First-principles data

ScNbSe2Te2 in P-6m2, #187 was studied in rev-vdW-DF2, where its heat of formation equals -0.78 eV atom⁻¹.

ScFeGe in P-62m, #189 was studied in PET-OMat-S (machine-learned potential), where its mean atomic volume equals 16.0 Å^3/atom.

Within r2SCAN+rVV10, half-Heusler YNiBi (remark: without LO-TO splitting) is found to have an ω_max(Γ) of 185 cm⁻¹.

Within DFT-PBEsol, HfVO4 in Cmmm, #65 (uniaxially strained by +0.75% along [001]) is found to have a mean atomic volume of 11.1 Å^3/atom.